Calculated properties

When an isolated sheet of O₃Br is calculated with revPBE+D3(BJ), the electron affinity is 7.38 eV.